DFT results

a-WO3, F interstitial, site-averaged | DFT-HSE06 (remark: this method failed its lab check; a learned potential made the glass) | transition level above valence band (0/-1) 0.99 eV | transition level below conduction band (0/-1) 2.78 eV